Formula; System; Functional; Remark; Result
first intermediate in the aqueous cleavage of the Si-Si bond of SiH(OSiH3)(SiH3)-SiH3 (a cluster model of silicon's native oxide) by OH⁻ with N(CH3)4⁺; "3 further explicit waters, etchant at 1 mol/L, its parts already together, associative path; at this point: adduct"; B3LYP-D4/C-PCM; -; Si-Si distance (bond to the leaving group) 2.357 Å
intermediate in the aqueous oxidation of the Si-Si bond of SiF3-SiH2CH3 (a cluster model of carbon-doped silicon) by H2O2; "3 further explicit waters, etchant at 1 mol/L, multistep oxidation; at this point: adduct"; B3LYP-D4/C-PCM; -; "Si-Si distance (bond to the leaving group) 2.360 Å; Si-O distance (new bond) 1.812 Å; angle between the new bond and the bond to the leaving group 88 degrees"
intermediate in the aqueous oxidation of the Si-Si bond of SiHF2-SiH3 (a cluster model of silicon) by H2O2 with HF; "3 further explicit waters, etchant at 1 mol/L, its parts already together, multistep oxidation; at this point: adduct"; B3LYP-D4/C-PCM; -; "Si-Si distance (bond to the leaving group) 2.353 Å; Si-O distance (new bond) 1.900 Å; angle between the new bond and the bond to the leaving group 91 degrees"
third transition state in the aqueous cleavage of the Si-Si bond of SiH(OSiH3)(SiH3)-SiH3 (a cluster model of silicon's native oxide) by water (helped by H3PO4); "3 further explicit waters, etchant at 1 mol/L, associative path; at this point: 2 H transfers"; B3LYP-D4/C-PCM; -; "Si-Si distance (bond to the leaving group) 4.122 Å; magnitude of the imaginary frequency 723 cm-1"
first transition state in the aqueous cleavage of the Si-Si bond of SiF3-Si(SiH3)2GeH3 (a cluster model of SiGe) by HF; "3 further explicit waters, etchant at 1 mol/L, associative path; at this point: Si-F forms and H transfer"; B3LYP-D4/C-PCM; -; "Si-Si distance (bond to the leaving group) 2.319 Å; magnitude of the imaginary frequency 120 cm-1; Si-F distance (forming bond) 2.440 Å; angle between the forming bond and the bond to the leaving group 79 degrees"
third transition state in the aqueous cleavage of the Si-Si bond of SiF3-SiF3 (a cluster model of silicon) by OH⁻; "3 further explicit waters, etchant at 1 mol/L, associative path; at this point: Si-O forms"; B3LYP-D4/C-PCM; the vibrations don't confirm a saddle; "Si-Si distance (bond to the leaving group) 5.115 Å; magnitude of the imaginary frequency 28 cm-1; Si-O distance (forming bond) 2.830 Å; angle between the forming bond and the bond to the leaving group 54 degrees"
second transition state in the aqueous oxidation of the Si-Si bond of SiF3-SiH2SiH3 (a cluster model of silicon) by peracetic acid; "3 further explicit waters, etchant at 1 mol/L, multistep oxidation; at this point: 2 Si-O bonds form, Si-Si breaks and O-O breaks"; B3LYP-D4/C-PCM; -; "Si-Si distance (bond to the leaving group) 2.422 Å; magnitude of the imaginary frequency 428 cm-1; Si-O distance (forming bond) 2.833 Å; angle between the forming bond and the bond to the leaving group 106 degrees"
the intermediate in the aqueous cleavage of the Si-Si bond of SiH-Si under the dimer of a nine-atom cage cut from Si(100) and capped with H (a cluster model of silicon) by HF2⁻; "3 further explicit waters, etchant at 1 mol/L, associative path; at this point: adduct"; B3LYP-D4/C-PCM; -; "Si-Si distance (bond to the leaving group) 2.471 Å; Si-F distance (new bond) 1.937 Å; angle between the new bond and the bond to the leaving group 178 degrees"